Calculated properties

Compound; Space group; Functional; Calculated VBM–CBM gap [eV]
tetragonal Ta3HfC4; P4/mmm; PBE; 0.00
rhombohedral AlGaN2; R3m; HSE06@PBE; 4.02